Calculated properties

Compound & Space group & Theory & Result \\
\hline
orthorhombic Pd$_4$MgTe & Amm2, no. 38 & r2SCAN & product of resistivity and electron mean free path along the least favourable axis 19.7 ×10⁻¹⁶ Ω m² \\
hexagonal Ga$_9$Ir$_2$Ca & P6/mmm, no. 191 & r2SCAN & calcium electric field gradient (V$_{zz}$) -0.48 ×10²¹ V/m²; EFG asymmetry parameter η at the Ca site 0.00; magnitude of the Ca quadrupole coupling constant 0.473 MHz; frequency of the uppermost Ca NQR line 0.101 MHz \\
Ca3Mg2Pt3 & P63/mcm & r2SCAN & cell volume per atom 21.7 Å³ per atom \\
Cu4Zn & I4/m & r2SCAN & avg. Bader charge (Cu) -0.06 e; avg. Bader charge (Zn) 0.24 e \\
orthorhombic InRuMg & Cmcm, no. 63 & r2SCAN & density of electronic states at ε$_F$ 0.43 per eV per atom \\
tapiolite ferrous tantalate & - & r²SCAN+U & bandgap pressure coefficient α$_P$ -16.2 meV/GPa; computed bandgap volume deformation potential α$_V$ 3.31 eV; computed V(∂E$_g$^dir/∂V) 3.09 eV; volume scaling exponent of the magnetic moment 0.07; bulk modulus under hydrostatic loading 205 GPa \\
triclinic silver manganese phosphate & P$\bar{1}$, no. 2 & r²SCAN+U & mean Bader atomic volume of silver 18.5 Å³; mean Bader atomic volume of manganese 10.5 Å³; mean Bader atomic volume of phosphorus 2.8 Å³; mean Bader atomic volume of oxygen 13.6 Å³ \\
triclinic NiCr$_2$Ti$_3$P$_6$O$_{24}$ & P1, no. 1 & r²SCAN+U & E$_{VBM}$ − E$_{VBM}$(opposite spin) 2.09 eV; opposite-spin conduction band edge above the CBM 0.02 eV \\
tetragonal Pd$_4$LaSi$_2$ & P4$_2$/mnm, no. 136 & r2SCAN & single-crystal elastic constant C11 183 GPa; single-crystal elastic constant C12 118 GPa; single-crystal elastic constant C13 126 GPa; single-crystal elastic constant C33 202 GPa; single-crystal elastic constant C44 72.9 GPa; single-crystal elastic constant C66 55.0 GPa \\
orthorhombic Rh$_2$Ru$_3$V$_3$ & Pmmm, no. 47 & r2SCAN & rhodium electric field gradient (V$_{zz}$) -2.66 ×10²¹ V/m²; EFG asymmetry parameter η at the Rh site 0.57 \\
cubic InPd$_4$Sb$_{12}$ & Im$\bar{3}$, no. 204 & r²SCAN+rVV10 & single-crystal elastic constant C11 133 GPa; single-crystal elastic constant C12 55.2 GPa; single-crystal elastic constant C44 20.5 GPa \\
orthorhombic LiNaRb$_2$O$_2$ & Ibam, no. 72 & r²SCAN+SOC & spin splitting of the valence band 0.00 meV; linear spin-splitting coefficient for holes 0.00 eV Å; spin-splitting energy ΔE (CB) 0.00 meV; conduction-band spin-splitting constant α 0.00 eV Å \\
HfVO4 & P2/c & r²SCAN+U & bandgap pressure coefficient α$_P$ -3.0 meV/GPa; computed bandgap volume deformation potential α$_V$ 0.72 eV; computed V(∂E$_g$^dir/∂V) 0.88 eV; volume scaling exponent of the magnetic moment 0.40; bulk modulus under hydrostatic loading 242 GPa \\
trigonal MoLi$_3$Cl$_6$ & P$\bar{3}$1c, no. 163 & r²SCAN+U & distance to the convex hull 10 meV per atom; calculated density 2.67 g/cm3 \\
tetragonal Ta$_2$AgO$_6$ & P4/mmm, no. 123 & r2SCAN & product of resistivity and electron mean free path along the least favourable axis 115 ×10⁻¹⁶ Ω m²; spin polarization of the current -100 % \\
tetragonal CoY$_5$Te$_4$ & I4/m, no. 87 & r²SCAN+rVV10 & net magnetic moment μ 0.00 μB per atom \\